According to DFT-PBEsol, ordered Cs₀.₅K₀.₅BiO₃ (Fm3̄m) has a bulk modulus B_0 of 97 GPa.